MgCo2Al3 in P4/mmm / r2SCAN / electrons per atom (filled shells, Co 3d) 8.1 / band centre from the Fermi level (filled shells, Co 3d) -1.93 eV / electrons per atom (filled shells, Al 3p) 2.5 / band centre from the Fermi level (filled shells, Al 3p) -3.98 eV